Compound  Space group  Method  Theoretical smallest direct gap [eV]
TiHfLaKO6  F-43m, No. 216  r2SCAN  2.873